According to r2SCAN+D3(BJ), tetragonal Ga3PAs2 [No. 119] has a formation energy of -0.46 eV per atom.
According to PET-OMat-S+D3(BJ) (machine-learned potential), SbAlI6 [C2/m] has a formation energy of -0.80 eV per atom.
At the r2SCAN meta-GGA level, trigonal GaCoSrO6 [No. 163] shows a formation energy of -1.43 eV per atom.
According to HSE06 hybrid DFT, AgCuAlInS4 [I-4] has a formation energy of -0.74 eV per atom.
According to PET-OMat-S (machine-learned potential), TaAg2Al5 [I4/mmm] has a formation energy of -0.15 eV per atom.
According to DFT (PBEsol), trigonal Cu4Ru3Ta3 [No. 156] has a formation energy of 0.26 eV per atom.
At the r2SCAN meta-GGA level, orthorhombic V5B6 [No. 65] shows a formation energy of -0.89 eV per atom.
According to DFT (PBEsol), orthorhombic IrTa [No. 63] has a formation energy of -0.56 eV per atom.
At the DFT (PBEsol) level, ZnGd3O [R-3m] shows a formation energy of -1.31 eV per atom.
According to r2SCAN meta-GGA, orthorhombic Al3Ru4Ti [No. 63] has a formation energy of -0.80 eV per atom.
At the r2SCAN meta-GGA level, hexagonal Zr5As4 [No. 193] shows a formation energy of -1.12 eV per atom.
According to PET-OMAD-S (machine-learned potential), trigonal Ga4NP2As [No. 156] has a formation energy of -0.23 eV per atom.
At the PET-OMat-S (machine-learned potential) level, cubic HgBe3S4 [No. 215] shows a formation energy of -0.73 eV per atom.
At the PET-OMat-S (machine-learned potential) level, tetragonal Bi2PbSn2 [No. 139] shows a formation energy of 0.10 eV per atom.
According to AM05, orthorhombic GeO2 [No. 61] (remark: doubtful: it includes the strain energy of another functional's geometry) has a formation energy of -1.63 eV per atom. Measurements on GeO2 (phase not stated) find a formation enthalpy of -131.7 kcal/mol, or -1.904 eV/atom (298 K).
At the AM05 level, hexagonal Fe6BSi2 [No. 189] (remark: doubtful: it includes the strain energy of another functional's geometry) shows a formation energy of -0.43 eV per atom.